First-principles data

- Sr3CaSe4 [Pm-3m]: DFT-LDA (remark: doubtful: it includes the strain energy of another functional's geometry) energy of mixing from SrSe and CaSe in the Fm-3m structure 21.08 meV/atom